vdW-DF-cx run on Ti2CN (space group Imm2, No. 44) finished: DOS near E_F (about ±0.2 eV) = 0.676 states/eV per atom, Fermi-surface average of v_F = 2.524 10⁵ m/s
PBEsol run on NbNBr (space group Pmn2_1, No. 31) finished: DOS near E_F (about ±0.2 eV) = 0.443 states/eV per atom
PW91 run on Au2Sb (space group P4/nmm, No. 129), fixed Cu2Sb cell finished: DOS near E_F (about ±0.2 eV) = 0.302 states/eV per atom
PBE run on C15 Co2Ta, +2.4% strain applied along the [001] axis finished: DOS near E_F (about ±0.2 eV) = 1.428 states/eV per atom, spin polarisation in the vicinity of the Fermi level = -25.68 %, largest on-site spin moment = 0.393 μB, elastic strain energy = 6.030 meV atom⁻¹, σ_uniaxial (tensile > 0) = 6.263 GPa
PBEsol run on CsCl-type ruthenium monosilicide finished: DOS near E_F (about ±0.2 eV) = 0.117 states/eV per atom
LDA run on Ag3Ni3In2Sb2 (space group Pmm2) finished: DOS near E_F (about ±0.2 eV) = 0.393 states/eV per atom
MS2 run on VS (vanadium monosulfide) (space group P-6m2, No. 187) finished: DOS near E_F (about ±0.2 eV) = 0.760 states/eV per atom, Fermi-surface average of v_F = 3.499 10⁵ m/s
LDA run on LuTaS2Se2 (space group Pm) finished: DOS near E_F (about ±0.2 eV) = 0.126 states/eV per atom
r2SCAN run on CoAl (cobalt aluminide) (space group Pm-3m, No. 221), fixed IrAl cell finished: DOS near E_F (about ±0.2 eV) = 0.589 states/eV per atom, Fermi-surface average of v_F = 4.393 10⁵ m/s, spin polarisation in the vicinity of the Fermi level = 23.41 %, Voigt–Reuss–Hill shear modulus = 57.73 GPa, Hill Young's modulus E_H = 125.8 GPa, elastic stiffness c11 = 90.06 GPa; vs observed: unstrained CoAl (B2, Pm-3m): Young's modulus = 300 GPa (250 K)
LDA run on AgTh2 (space group I4/mcm, No. 140) (remark: doubtful) finished: DOS near E_F (about ±0.2 eV) = 1.333 states/eV per atom
PBE run on Ru2TaTi (space group Fm-3m, No. 225) (remark: doubtful) finished: DOS near E_F (about ±0.2 eV) = 0.871 states/eV per atom
LAK run on TaZrN2 (space group P-3m1, No. 164) finished: DOS near E_F (about ±0.2 eV) = 0.378 states/eV per atom, Fermi-surface average of v_F = 5.254 10⁵ m/s
optB88-vdW run on NiZrHf2Si4 (space group Pm, No. 6), +2% strain along [010], no Poisson relaxation finished: DOS near E_F (about ±0.2 eV) = 0.519 states/eV per atom
PBEsol run on AgCoSi2As2 (space group R3m, No. 160) finished: DOS near E_F (about ±0.2 eV) = 0.446 states/eV per atom
PBE run on CoRu5NbTa (space group Immm, No. 71) finished: DOS near E_F (about ±0.2 eV) = 1.157 states/eV per atom, Voigt–Reuss–Hill shear modulus = 124.0 GPa, Hill Young's modulus E_H = 322.2 GPa, Hill-averaged Poisson ratio = 0.298, longitudinal acoustic velocity (polycrystalline average) = 5.976 km s⁻¹, transverse wave speed c_T in a polycrystalline solid = 3.202 km s⁻¹
LDA run on B4NAsSb2 (space group R3m, No. 160) finished: DOS near E_F (about ±0.2 eV) = 0.100 states/eV per atom